Calculated properties

compound	space group	system	functional	result
BaAl2ZrO6	R32	at 2 GPa	GLLB-SC	calculated electronic band gap 5.62 eV
cubic NaTaO3	Pm-3m	+3% biaxial strain in the (001) plane, other dimensions held	DFT-LDA	mean nearest-neighbour (NN) spacing 2.157 Å; minimum first-shell distance around Na 2.817 Å; d_max from Na to its first coordination shell 2.859 Å